Calculated properties

formula & space group & case & theory & remark & result \\
\hline
clean (001) surface of silicon with 2×1 periodicity & - & neutral Te atom on Si's site, cell cross-section 2.36 nm² parallel to the surface & rev-vdW-DF2//r²SCAN+rVV10 & r2SCAN+rVV10 missed its lab check; a structure isn't fully relaxed; its electronic state is in doubt; may include the trapping of the dopant's carrier & E$_{seg}$(9→3), inter-row site, negative = favourable -0.62 eV; E$_{seg}$(9→4), inter-row site, negative = favourable -0.57 eV; ΔE$_{seg}$ (L9 → L6), <0 favourable -0.26 eV \\
pristine β-Si$_3$N$_4$(10$\bar{1}$0) & - & Cl atom (bonded to Si of the surface) of reacted BCl3 (split into BCl2 (on N) and Cl (on Si)), adsorbate coverage of 0.76 per nm² & PBEsol ΔSCF on r²SCAN+rVV10 geometries & its lab check passed, but had no case like this; other products may be lower & Cl 2p3/2 BE (vs. E$_{vac}$ of the adsorbate-free surface, one-point calibration to experiment) 205.27 eV \\
H$_2$O$_2$ oxidation of the Si-H bond in SiH(NH$_2$)$_2$-H, a cluster model of hydrogen-rich nitride or polysilazane, in water & - & reactants plus 3 explicit H2O, etchant conc. 1 M, multistep oxidative route & PBE0-D3(BJ)/SMD//B3LYP-D4 & this method missed its lab check; the change with temperature is unreliable & log10(k$_{Eyring}$/s⁻¹) per bond at 80 °C with 1 mol/L etchant 2.6 \\
rhombohedral IGZO & R3m & vanadium atom occupying a Ga lattice site, single-mode RTA at T = 300 K, ordered approximant, net defect charge +2 e, 1×10²⁶ defects/m³, e-ph scattering omitted & r²SCAN + T-matrix and Boltzmann transport & this method missed its lab check on dopants that give free carriers; the defect's scattering is probably a little low; the real, disordered material conducts heat much less well & phonon mean free path (MFP) at which cumulative κ reaches 50% of the total 190 nm \\
H_i in the interfacial region of Al$_2$O$_3$ on Ge(001) & - & d = 3.9 Å into Ge from interface 1, upper Al$_2$O$_3$/Ge(001) face, 2-fold Ge coordination for q = +1, 1-fold for q = -1 & hybrid DFT (HSE06) & one site in one model; a metastable level; this method missed its lab check; includes rebonding & 1D configuration coordinate offset ΔQ, charge states 0/-1 9.1 amu^½ Å \\
C-type yttrium sesquioxide & - & complex of an O self-interstitial and a Hf atom occupying an Y lattice site, charge -1, C1 symmetry, atom: the defect's O, with 1 Hf, 3 Y and 6 O as neighbours & DFT (r2SCAN) & - & single-atom spring constant k$_{max}$ along the stiffest direction with all other atoms clamped 18.7 eV/Å²; self-force constant along the middle principal axis with the rest of the lattice frozen 14.9 eV/Å²; self-force constant along the softest principal axis with the rest of the lattice frozen 10.4 eV/Å² \\
monoclinic HfO2 & P21/c & W on Hf's site next to a vacancy of Hf, net spin 2 μB at charge +2 and 1 μB at charge +1 & hybrid DFT (HSE06) & the same atoms are lower as another defect; the pair isn't bound at some charges; such values missed their lab check & effective vibrational energy ħΩ of the charge +2 state along the +2/+1 configuration coordinate 27 meV; Franck–Condon shift d$_{FC}$ in charge state +1, from the geometry of charge state +2 1.65 eV; Huang–Rhys factor in charge state +1, starting from the geometry of charge state +2 52; effective vibrational energy ħΩ of the charge +1 state along the +2/+1 configuration coordinate 28 meV; free-to-bound emission linewidth at 0 K (electron capture in charge state +2) 0.59 eV \\
single Au adatom on the Hf(0001) surface & - & - & DFT-PBEsol & the same calculation in r2SCAN+rVV10 missed its lab check on barriers & lowest hopping diffusion barrier 0.214 eV \\
wurtzite gallium mononitride & P6$_3$mc & Ta interstitial, total spin moment of 1 μB in the +2 charge state and 0 μB in the +1 charge state, with a metastable structure in the +2 charge state & HSE06 + one-dimensional multiphonon theory & the same atoms are lower as another defect; such values missed their lab check badly, and real capture can be far faster & direct multiphonon-emission cross section for conduction-band electron capture at 300 K, q = +2 1.2e-14 cm²; direct multiphonon-emission cross section for conduction-band electron capture at 150 K, q = +2 1.3e-14 cm²; direct multiphonon-emission cross section for conduction-band electron capture at 450 K, q = +2 1.3e-14 cm²; electron trapping coefficient at 300 K via direct multiphonon emission, trap charge state +2 prior to capture 3.1e-07 cm³/s; thermal activation energy of σ$_n$ near 300 K, electron capture at q = +2 0.00 eV \\
gaseous NbCl4(OiPr) & - & name: tetrachloro(isopropoxo)niobium & binary-encounter-Bethe (BEB) theory on G0W0 levels//ωB97X-D3(BJ) & not checked against measurements & peak total electron-impact ionisation cross-section 28.2 Å²; energy of the electron-impact ionisation cross-section maximum 72 eV \\
low quartz (silicon(IV) oxide) & - & complex of a H interstitial and a Zr atom occupying a Si lattice site, total spin moment of 1 μB in the 0 charge state and 0 μB in the -1 charge state, with a metastable structure in the 0 charge state & hybrid DFT (HSE06) & one charge is never the lowest (negative U); such energies were too low in their lab check & vertical PL energy, conduction band electron captured by the defect at q = 0 0.74 eV; E$_{opt}$ (vertical), electron photoionization to the conduction band from charge -1 5.98 eV; E$_{em}$^vert (h⁺ capture, initial q = -1) 1.84 eV; vertical excitation energy from the VBM to the defect level, initial charge state 0 7.08 eV \\
monoclinic zirconium(IV) oxide & - & complex of a Ga atom occupying a Zr lattice site and an Al atom occupying a Zr lattice site, charge -1, spin 1/2, about C1 symmetry, nucleus: Ga with 4 O at 1.91 to 1.93 Å, part of the defect, 2.69 Å from the atom with the most spin & hybrid DFT (HSE06) & this charge is never the stable one; the isotropic part lacks core polarization & ⁶⁹Ga principal hyperfine coupling constant (smallest in magnitude) -32.1 MHz; middle principal value of A(⁶⁹Ga) by magnitude -32.5 MHz; gallium-69 hyperfine parameter along the principal axis of strongest coupling -33.9 MHz \\
4H-carborundum & - & complex of a Ti atom occupying a Si lattice site and an O atom occupying a C lattice site, 4H host, C-sublattice h site and Si-sublattice k site, -1 charge state, spin-1/2, near-Cs symmetry & r²SCAN on HSE06 geometries & - & total spin population on the C atoms 0.11 electrons; total spin population on the O atoms 0.00 electrons; total spin population on the Si atoms 0.11 electrons; total spin population on the Ti atoms 0.78 electrons \\
tetragonal hafnium(IV) silicate & I4$_1$/amd & complex of a P atom occupying a Si lattice site and a P atom occupying a Si lattice site, charge -1, spin 1/2, about C1 symmetry, nucleus: P with 4 O at 1.68 to 1.74 Å and 1 P at 2.23 Å, part of the defect and with the most spin & hybrid DFT (HSE06) & this charge is never the stable one & integrated spin magnetization in the atom's Voronoi volume 0.453 electrons; atomic s spin population ρ$_s$ (PAW sphere) 0.125 electrons; PAW-sphere p spin population of the atom 0.152 electrons; d-projected spin magnetization within the atom's PAW sphere 0.045 electrons \\
C$_2$H$_6$* → C$_2$H$_5$* + H* step on the (001) face of Al/Cu-terminated η2-CuAl, indexed with b < c < a & - & - & harmonic transition-state theory on optB88-vdW//rev-vdW-DF2 & the same calculation in rev-vdW-DF2 missed its lab check on barriers & 200 °C forward rate constant, log10(k/s⁻¹) -1.5; 300 °C forward rate constant, log10(k/s⁻¹) 0.7; 400 °C forward rate constant, log10(k/s⁻¹) 2.3; base-10 logarithm of the per-site reverse rate constant in s⁻¹ at 300 °C and unit coverages -0.2; log10 of the reaction probability per incident gas molecule at 300 °C -10.8 \\
In2O3 (Ia-3) with Ce on 6.25% of the In sites (1.9×10²¹ cm⁻³) & - & periodic array of neutral dopants, site beside 6 O, at the undoped r2SCAN lattice, site symmetry 2, no spin-orbit coupling & LAK on r²SCAN geometries & not checked against measurements; another form is close in energy, and other methods may prefer it; dopant states pin the Fermi level, so the carrier count is an estimate & band velocity relative to the undoped band's (corrected for the array's band folding, conduction band, at the level that 0.5 electrons per dopant would reach) 0.95; spectral weight kept by the unfolded band (conduction band, at the level that 0.5 electrons per dopant would reach) 86 %; share of the band on Ce (conduction band, at the level that 0.5 electrons per dopant would reach) 5.8 %; share of the band on the replaced atom before doping (conduction band, at the level that 0.5 electrons per dopant would reach) 3.5 % \\
gaseous Ni(SiCl3)Cl & - & - & ωB97X-D3(BJ) & - & permanent dipole moment 3.25 D \\
inward diffusive transport of hydrogen at the stepped (10$\bar{1}$5)-oriented Ru surface & - & 1.0 H atoms/nm², from the lowest-energy site within 2.15 Å below the surface to the lowest-energy site at a depth of 2.15–4.3 Å & RPBE on rescaled rev-vdW-DF2 geometries & not checked against measurements; not the effective barrier, as the route passes a lower minimum that would trap the atom & E$_{TS}$ − E$_{IS}$ without zero-point energy 0.52 eV \\
Ni(111) (one adatom) & - & reaction Ni* + 2 CH3COOH(g) → Ni(CH3COO)2(g) + H2(g) at the added Ni atom (originally bonded to 3 Ni), simulation cell with a 1.30 nm² cross-section parallel to the surface & r²SCAN+rVV10 & not checked against measurements; a structure isn't fully relaxed; another spin state is close in energy & ΔE$_{rxn}$ per atom removed (overall reaction) -0.05 eV \\
5-coordinated surface site of ScF$_3$ (100) & - & reaction Sc(SCH3)* + 2 F* → Sc vacancy + ScF2(SCH3)(g) at a top Sc atom (originally bonded to 5 F), simulation cell with a 1.62 nm² cross-section parallel to the surface & RPBE//r²SCAN+rVV10 & not checked against measurements; includes a rearrangement of the surface; the vacancy's form may be peculiar to r2SCAN+rVV10 & etch product desorption energy 4.60 eV \\
amorphous In-Ga-Zn oxide (In:Ga:Zn = 3:2:1) & - & Ga atom (bonded to 4 O; 2.99 Å from the defect) at interstitial H (charge -1; as H on metal; nearest metals Zn at 1.7 Å, In at 2.0 Å, Ga at 3.0 Å, In at 3.3 Å and Zn at 3.4 Å) & LAK on r²SCAN geometries & such values missed their lab check; a learned potential made the glass; usually not the lowest form at this charge; includes a lasting rearrangement of the glass & C_Q(⁷¹Ga) 27.5 MHz \\
aqueous cleavage of the Zn-O bond of Zn(OH)(H2O)2-OZn(OH)(H2O)2 (a cluster model of an oxide of In, Ga, Zn or Sn, such as IGZO or ITO) by NH2OH (by its O) & - & explicit solvation by 3 further H2O, 1 mol dm⁻³ etchant, mechanism in which the metal first coordinates the new ligand & LC-ωPBE-D3(BJ)/SMD//B3LYP-D4 & this method missed its lab check; the metal has fewer neighbors than in many solids, so may react far more easily than its film; the metal may hold too few waters; ωB97M-V's barriers on metals are below measured ones; forms with a further bridge, which can be much lower, were left out & Gibbs energy of activation at 25 °C taken as the largest increase from the reactants or any preceding minimum on or off the reaction path 34.2 kJ mol⁻¹; log10(k$_{Eyring}$/s⁻¹) per bond at 25 °C with 1 mol/L etchant 6.8 \\
bilayer of SnSSe (S-Sn-Se from the bottom) in AbC AbC stacking & - & stacking sequence read from the bottom up, capital letters denote anions & optB86b-vdW & not checked against measurements; sensitive to the choice of valence shells & interlayer spacing d (between the facing atomic planes) 2.920 angstrom \\
rhombohedral germanium(II) telluride & R3m & polar rhombohedral structure, in compression along [2-1-10], other stresses relaxed & RPBE & - & compressive true stress σ$_{true}$ at 7.5% compressive strain 3.15 GPa; compressive true stress σ$_{true}$ at 8% compressive strain 3.38 GPa; compressive true stress σ$_{true}$ at 10% compressive strain 4.47 GPa; compressive true stress σ$_{true}$ at 12% compressive strain 5.88 GPa \\
rutile germanium(IV) oxide & - & Mo atom occupying a Ge lattice site, charge +1, spin 1/2, about D2h symmetry, nucleus: O with 3 Ge at 1.85 to 1.92 Å, 4.5 Å from the atom with the most spin, mean of 4 alike & hybrid DFT (HSE06) & - & principal component of A(¹⁷O) with the smallest absolute value -0.19 MHz; ¹⁷O HFC principal value A$_{ii}$ (second largest in magnitude) -0.20 MHz; largest-magnitude principal value of the ¹⁷O hyperfine tensor -1.39 MHz; core-polarization contribution to the ¹⁷O isotropic hyperfine coupling constant 0.21 MHz \\
rutile tin(IV) oxide & P4$_2$/mnm & In atom occupying a Sn lattice site, charge 0, spin 1/2, about Cs symmetry, nucleus: Sn with 6 O at 2.04 to 2.08 Å, 4.89 Å from the atom with the most spin, mean of 2 alike & PBEsol on HSE06 geometries & the isotropic part lacks core polarization & isotropic component of the tin-119 hyperfine tensor 23.6 MHz; anisotropic part (A∥ − a)/2 of the ¹¹⁹Sn hyperfine interaction -0.14 MHz \\
amorphous Al2O3 on amorphous InGa3Zn2O8 & - & O atom (bonded to 3 Al at 1.75 to 1.97 Å; 5.6 Å into the amorphous Al2O3 from the interface) in a stack & r²SCAN ΔSCF on HSE06 geometries & atoms' shifts narrowly missed their lab check; one small model of the interface & oxygen 1s binding energy minus its average over the interior of the amorphous Al$_2$O$_3$ layer 0.01 eV \\
polar Pca2₁ HfO$_2$ containing Ho on 6.25% of cation sites together with compensating O-site vacancies on 1.56% of O sites & - & fully relaxed, one Hf$_{30}$Ho$_2$O$_{63}$ SQS, uniform shift-across (SA) switching path through Pbcm, O passing through the cation planes & DFT-PBEsol & the same calculation in r2SCAN+rVV10 missed its lab check; real films switch at far lower fields & intrinsic switching field from the maximum slope of the energy path, forward 19.0 MV/cm; intrinsic coercive field from the maximum slope of the switching path, backward 18.4 MV/cm \\
gaseous GeMe(NH2)2 & - & name: diamido(methyl)germanium & binary-encounter-Bethe (BEB) theory on G0W0 levels//ωB97X-D3(BJ) & this method missed its lab check & peak total electron-impact ionisation cross-section 12.9 Å² \\
substitutional Ag on the Ta site in amorphous TaB$_2$ & - & unweighted average over sites & PBEsol on r²SCAN geometries & not checked against measurements; a learned potential made the glass; only 2 sites gave a value; sites were chosen for an easy hop of the host's atom & vacancy binding energy, E$_b$, with a neighbouring Ta vacancy (positive if attractive) 0.24 eV \\
ordered Hf$_{0.5}$Zr$_{0.5}$O$_2$ & Pc & complex of a Sc atom occupying a Hf lattice site and a Sc atom occupying a Hf lattice site, polar orthorhombic phase, Hf and Zr in alternate (001) planes, charge -1, spin 1/2, about C1 symmetry, nucleus: Zr with 7 O at 2.04 to 2.25 Å, 2.25 Å from the atom with the most spin & hybrid DFT (HSE06) & this charge is never the stable one; the isotropic part lacks core polarization & ⁹¹Zr dipolar hyperfine term T (A∥ = a$_{iso}$ + 2T) 0.25 MHz \\
transition state for the gas-phase ligand-exchange reaction RuOF$_4$ + SiH(CH$_3$)$_3$ → RuH(O)F$_3$ + SiF(CH$_3$)$_3$ & - & on the singlet potential energy surface & ωB97X-D3(BJ) & - & forming Si–F bond length 2.26 angstrom; MBO of the forming Si–F bond 0.21 \\